Simulation summary

1. IrI2 adsorbed on Si-terminated IrSi(011) (axes b < a < c): rev-vdW-DF2 shortest Ir-Si distance (adsorbate Ir, surface Si) 2.26 angstrom, shortest bond from adsorbate Ir to surface Ir 2.66 angstrom, shortest I-Ir distance (adsorbate I, surface Ir) 2.99 angstrom, length of the longest Ir-I bond within the adsorbed species 2.68 angstrom